Calculated properties

monoclinic ZrO2, lead substitutional on zirconium, net spin 0 μB at charge 0 and 1 μB at charge -1 by HSE06 hybrid DFT (remark: one charge is never the lowest (negative U); the host also self-traps holes; such barriers missed their lab check, and real ones can be far lower) → classical capture barrier from the configuration-coordinate curves (hole capture at charge -1) 1.22 eV, Marcus capture barrier (hole capture at charge -1) 0.97 eV
reaction MoCp2Cl2* → Mo(cyclo[CCHCHCHCH])CpCl2* + H* on Mo(110) precovered with 14.3 Al per nm², 1.75 nm² cell by RPBE//rev-vdW-DF2 (remark: it binds differently on the clean surface) → energy of the transition state less that on the clean surface, both relative to the gas 0.97 eV
H-covered Ge(110), neutral Se atom on Ge's site, 1.36 nm² cell by r2SCAN+rVV10 (remark: this method missed its lab check; the dopant has lost some of that site's bonds) → segregation energy from the sixth atomic layer to the top atomic layer (negative if favourable) -0.76 eV, segregation energy from the sixth atomic layer to the top atomic layer, with that site's H gone to the gas as ½ H2 (negative if favourable) -1.24 eV
anatase TiO2(101), bare, reaction AlMe2(OiPr) → AlMe(OiPr)* + Me* (dissociative adsorption), 1.16 nm² cell by rev-vdW-DF2//r2SCAN+rVV10 (remark: not checked against measurements) → adsorption energy before reaction (negative if bound) -2.34 eV, reaction energy (from the separated reactants to the product) -2.47 eV, reaction energy (from the separated reactants to the product, at the best site found) -2.59 eV
beta-Ga2O3 (space group C2/m), Ti on Ga's site next to interstitial O, charge -1, on the Ga site with 6 O at 1.94 to 2.07 Å by r2SCAN meta-GGA (remark: such values missed their lab check) → initial-state O 1s binding-energy shift from the perfect crystal (one atom 1.0 Å from the defect's centre) -1.67 eV, initial-state O 1s binding-energy shift from the perfect crystal (mean over 2 atoms 1.9 Å from the defect's centre) -0.86 eV, initial-state O 1s binding-energy shift from the perfect crystal (one atom 2.3 Å from the defect's centre) -0.12 eV, initial-state O 1s binding-energy shift from the perfect crystal (one atom 2.5 Å from the defect's centre) -0.18 eV, initial-state O 1s binding-energy shift from the perfect crystal (one atom 2.8 Å from the defect's centre) -0.97 eV, initial-state O 1s binding-energy shift from the perfect crystal (one atom 3.0 Å from the defect's centre) -0.61 eV
aqueous Ge-O scission with H3PO4 as the etching species (Ge(OH)3-OGe(OH)3 cluster for GeO2), 6 further explicit waters, etchant at 1 mol/L, associative path by ωB97M-V/C-PCM//B3LYP-D4 (remark: this method missed its lab check) → Gibbs energy of the reactant complex relative to the separated reactants (25 °C) 29.0 kJ/mol, Gibbs energy of the first transition state relative to the separated reactants (Ge-O forms, 25 °C) 56.8 kJ/mol, Gibbs energy of the first intermediate relative to the separated reactants (adduct, 25 °C) 43.9 kJ/mol, Gibbs energy of the second intermediate relative to the separated reactants (adduct, 25 °C) 26.9 kJ/mol, Gibbs energy of the product complex relative to the separated reactants (25 °C) 14.2 kJ/mol
a single Al adatom on Cu(100) under 1.5% of biaxial compression by GGA-PBEsol (remark: the same calculation in r2SCAN+rVV10 missed its lab check on metal adatoms) → adsorption energy from the free atom (negative if bound) -3.805 eV
rutile SnO2, iron substitutional on tin, charge -1, 5 unpaired electrons, no free-carrier scattering, 1e20 defects/cm³, averaged over directions by HSE06 (partly with r2SCAN force constants) + T-matrix and Boltzmann transport (remark: the same calculation in r2SCAN missed its lab check on dopants that give free carriers; the defect's scattering is probably a little low; leaves out scattering by the defect's spin or reorientation) → reduction of the lattice thermal conductivity at 300 K 8.0 %, added thermal resistivity at 300 K 1.8 m K/kW
shorted metal-ferroelectric-metal structure of Pca2_1 HfO2(001) with W(110) as top and bottom electrodes, 8 cation planes thick, bcc W strained to fit the film, abrupt single-domain model, polarization counted from cubic fluorite, polarized from bottom to top, with one O moved from the film's outermost layer into the electrode at the bottom interface, one per 79 Å², neutral cell, planes counted from the interface that the polarization points away from by r2SCAN+rVV10 (remark: not checked against measurements) → out-of-plane polar cation-anion offset in cation plane 2 0.32 Å, out-of-plane polar cation-anion offset in cation plane 3 0.31 Å, out-of-plane polar cation-anion offset in cation plane 4 0.31 Å, out-of-plane polar cation-anion offset in cation plane 5 0.32 Å, out-of-plane polar cation-anion offset in cation plane 6 0.32 Å, out-of-plane polar cation-anion offset in cation plane 7 0.32 Å
bare (100) face of MgO, surface O atom (bonded to 5 Mg, and to Si of the adsorbate; 0.2 Å above the adsorbate-free surface's top heavy atom) beside intact adsorbed Si(OEt)4, coverage 0.71 per nm² by PBEsol ΔSCF on r2SCAN+rVV10 geometries (remark: its lab check passed, but had no case like this) → core-level O 1s binding energy (from the vacuum level of the adsorbate-free surface, calibrated to one measured line) 535.75 eV, core-level O 1s binding-energy shift (relative to the substrate's own line) 1.71 eV
baddeleyite-type HfO2, lutetium–lutetium defect pair (Lu(Hf)–Lu(Hf)), net spin 1 μB at charge -1 and 0 μB at charge -2, in a metastable form at charge -1 by DD-r2SCAN (remark: one charge is never the lowest (negative U); the pair isn't bound at some charges; the host also self-traps holes; such values missed their lab check) → vertical photoionization energy (hole release from charge -1) 2.55 eV
F-terminated bixbyite Y2O3(111) (3.1 F nm⁻²), reaction Y* + 3 F* + 2 Ga(NMe2)3(g) → Y vacancy + YF(NMe2)2(g) + 2 GaF(NMe2)2(g) at a top Y atom (originally bonded to 3 O and 3 F), 1.94 nm² cell by r2SCAN+rVV10 (remark: this method missed its lab check on which materials etch) → overall reaction energy per atom removed 10.13 eV
splitting of surface-bound SiBrCl2 into surface-bound SiBrCl and one chlorine adatom on the molybdenum/silicon-terminated (110) face of tetragonal MoSi2 by RPBE//rev-vdW-DF2 (remark: not checked against measurements) → reaction energy (each species adsorbed separately) -0.23 eV
V-substituted Ge (Fd-3m, dopant site fraction 3.12%, dopant density 1.4×10²¹ cm⁻³), periodic array of neutral dopants, at the undoped r2SCAN lattice, no spin-orbit coupling, conduction band edge taken at L by TASK on r2SCAN geometries (remark: not checked against measurements; the valence band edge is ill-defined) → mean energy of the majority-spin V d level in the conduction band (above the valence band edge) 0.970 eV, bottom of the majority-spin V d level in the conduction band (above the valence band edge) 0.59 eV, top of the majority-spin V d level in the conduction band (above the valence band edge) 1.41 eV, filling of the majority-spin V d level in the conduction band 0.0 %, share on V of the majority-spin V d level in the conduction band 54 %
reaction Ru(tmm)(CO)3* → Ru(CO)3* + tmm* on Al-terminated RuAl(100) precovered with 5.0 C2H5 per nm², 1.61 nm² cell, tmm: trimethylenemethane by rev-vdW-DF2 (remark: this method missed its lab check on clean surfaces' barriers; DFT didn't follow the whole path) → activation barrier from the adsorbed reactant 1.71 eV, energy of the transition state relative to the gas-phase reactant 1.35 eV
initially bare GaAs(110) surface at HBr coverage of 2.2 nm⁻², removal of one surface atom as GaBr(g), 1.35 nm² cell by rev-vdW-DF2//r2SCAN+rVV10 (remark: not checked against measurements; an upper bound) → removal energy (at the easiest site found, with any ligands taken from the surface) 2.19 eV
SiHN(C(CH3)(NCH3))(CH3) on the NiSi(010) surface terminated by both Ni and Si (axes b < a < c) by optB88-vdW//rev-vdW-DF2 (remark: the same calculation in rev-vdW-DF2 missed its lab check) → formation energy (against CH4(g), NH3(g), SiH4(g) and H2(g)) 1.90 eV
pristine Co(0001), O atom (bonded to Mo, and to 3 Co of the surface) of intact adsorbed MoOCl4, coverage 1.19 per nm² by RPBE ΔSCF on r2SCAN+rVV10 geometries (remark: not checked against measurements; at best metastable, as a reacted form is lower) → core-level O 1s binding-energy shift (relative to O bonded to Mo in gaseous MoOCl4, after adding the adsorbate-free surface's work function) -3.49 eV
Si vacancy near the interface between SiO2 and relaxed Si0.75Ge0.25(001), 7.9 Å into the Si0.75Ge0.25 from interface 1, at a site bonded to 1 Ge + 3 Si by HSE06 hybrid DFT (remark: one site in one model; this method missed its lab check) → isotropic Si-29 hyperfine coupling of the atom with the most spin (charge state +1) -328.9 MHz
reaction of adsorbed TiF4 with adsorbed SiCl3 to adsorbed TiF3 and adsorbed SiCl3F on Si/Ti-terminated C54-TiSi2(131) (axes a < b < c) by optB88-vdW//rev-vdW-DF2 (remark: this method puts whole depositions too far uphill) → reaction energy (each species adsorbed separately) 1.17 eV
a single Mn adatom on Au(111) by r2SCAN+rVV10 → distance to the nearest Au atom (at the easiest hop's saddle) 2.52 Å, height above the clean surface's outermost atom (at the easiest hop's saddle) 1.84 Å, Bader charge (at the easiest hop's saddle) 0.87 e, magnitude of its Hirshfeld spin moment (at the easiest hop's saddle) 4.83 μB
reaction TaH2(NH2)Cp2* → TaH(NH2)Cp2* + H* on N-terminated ε-TaN(10-11) by rev-vdW-DF2 (remark: this method missed its lab check; an H atom lies under the surface at this top, so a lower path may exist) → activation barrier from the adsorbed reactant 0.73 eV
amorphous Ga-Zn mixed oxide with a molar Ga-to-Zn ratio of 5:1, O atom (bonded to 2 Ga and 1 Zn; 3.00 Å from the defect) at interstitial H (charge +1; as a hydroxyl; nearest metals Ga at 2.3 Å, Zn at 2.3 Å, Ga at 2.6 Å, Ga at 2.7 Å and Ga at 2.8 Å) by LAK on r2SCAN geometries (remark: such values missed their lab check; a learned potential made the glass; includes a lasting rearrangement of the glass) → quadrupole coupling C_Q of ¹⁷O 5.37 MHz
Cl substituting for Cu at the Σ5 (310)[001] symmetric tilt grain boundary in θ-CuAl2, 1.1 solute atoms per nm² by GGA-PBEsol (remark: not checked against measurements; may include another fault beside the boundary) → segregation energy from the same sort of site in bulk CuAl2 (negative if bound) (most stable site) -0.82 eV
reaction Ru(CH2CHCHCH2)(PhEt)* → Ru(PhEt)* + CH2CHCHCH2* on Ru(0001) precovered with 5.0 O per nm², 1.59 nm² cell, PhEt: ethylbenzene by r2SCAN+rVV10//rev-vdW-DF2 (remark: the same calculation in rev-vdW-DF2 missed its lab check on clean surfaces' barriers; a pose with a barely broken bond is lower; an adsorbed state may be short-lived; the barrier may be far too high, as the path may not begin at the reactant's lowest pose; DFT didn't follow the whole path) → activation barrier from the adsorbed reactant 1.29 eV
protolysis reaction RhCl3(g) + HN(CH3)2(g) → Rh(N(CH3)2)Cl2(g) + HCl(g) by transition-state theory with Eckart tunneling on ωB97M-V//ωB97X-D3(BJ) (remark: this method missed its lab check on rates; a ground state's spin is unsure; needs a change of spin, so may be far slower; overstated, as the saddle lies below the reactants; the pair may be trapped as a complex) → log10 of the rate constant in cm³ molecule⁻¹ s⁻¹ (100 °C, singlet path, high-pressure limit) -9.5, log10 of the rate constant in cm³ molecule⁻¹ s⁻¹ (200 °C, singlet path, high-pressure limit) -9.7, log10 of the rate constant in cm³ molecule⁻¹ s⁻¹ (300 °C, singlet path, high-pressure limit) -10.3, log10 of the rate constant in cm³ molecule⁻¹ s⁻¹ (400 °C, singlet path, high-pressure limit) -10.8
α-cristobalite SiO2(101) surface with a coverage of 4.9 Cl/nm², etch step (*O)2SiCl2 + HCl(g) + H2O(g) → (*O)SiCl3 + *OH + H2O(g) (HCl breaking the Si-O back bond, with H2O as the proton's relay; once the site has reacted with 1 HCl), 1.63 nm² cell by HSE06-D3(BJ)//r2SCAN+rVV10 (remark: not checked against measurements) → co-adsorption energy of both molecules before reaction (negative if bound) -0.61 eV, reaction energy (from the separated reactants to the separated products) 0.80 eV, reaction energy (from the separated reactants to the separated products, at the best site found) -0.01 eV, reaction energy (from the separated reactants to the adsorbed products, before desorption) 0.28 eV
substrate-free Hf0.5Zr0.5O2 film 5 cation layers thick, cut parallel to the (211) plane of the antipolar Pbca crystal, indexed on a 10.0 × 5.2 × 5.1 Å cell, Hf and Zr in alternate planes, at -1.5% biaxial strain, bare by r2SCAN+rVV10 (remark: not checked against measurements) → mean cation Bader charge in cation layer 1 (counted from the face with the higher vacuum level) 2.64 e, mean cation Bader charge in cation layer 2 (counted from the face with the higher vacuum level) 2.67 e, mean cation Bader charge in cation layer 3 (counted from the face with the higher vacuum level) 2.67 e, mean cation Bader charge in cation layer 4 (counted from the face with the higher vacuum level) 2.67 e, mean cation Bader charge in cation layer 5 (counted from the face with the higher vacuum level) 2.64 e
amorphous In-Zn mixed oxide with a molar In-to-Zn ratio of 5:1, In atom (with a share of the trapped electrons; neighbours O at 2.11, 2.18 and 2.20 Å; nearest metal Zn at 2.90 Å; 1.57 Å from the defect) at an O vacancy (charge 0; the missing O was bonded to 2 In and 2 Zn; nearest metals In at 1.6 Å, Zn at 1.9 Å, In at 2.2 Å, Zn at 2.7 Å and In at 3.8 Å) by r2SCAN meta-GGA (remark: a learned potential made the glass; it may ionize in a larger cell) → gain of s electrons in the atom's sphere (relative to the same atom without the defect) 0.16
an O vacancy near the interface of orthorhombic HfO2(100) on amorphous SiO2, 1.8 Å into the orthorhombic HfO2 from interface 2, at a site bonded to 3 Hf by HISS (remark: one site in one model; a metastable level in HSE06; not converged with the cell's size; the same calculation in HSE06 missed its lab check) → transition level above valence band of orthorhombic HfO2 (0/-1) 5.99 eV, transition level above valence band of orthorhombic HfO2 (-1/-2) 5.86 eV
single Hf adatom on Si(100)-(2×1):Cl (1 Cl per Si dimer atom) by HSE06//r2SCAN+rVV10 (remark: the same calculation in r2SCAN+rVV10 missed its lab check on barriers; the adatom is metastable, as it's lower once it enters or rearranges the surface; it may sink or react before it hops; it lies within the top layers, so is no ordinary adatom; probably depends on the cell's size; assumes that the spin changes freely along the path) → hopping diffusion barrier in the easiest direction 0.120 eV
bimolecular gas-phase exchange PtCl2(CO)2 + Ga(CH3)3 → Pt(CH3)Cl(CO)2 + Ga(CH3)2Cl by ωB97M-V//ωB97X-D3(BJ) (remark: not checked against measurements) → activation enthalpy at 298 K (from separated reactants, singlet path) 29.4 kJ/mol